Simulation summary

ordered Sn₁.₅Si₁.₅Pb (P3m1) was studied in SCAN (remark: doubtful: it includes the strain energy of another functional's geometry), where its E_f equals 0.28 eV/atom.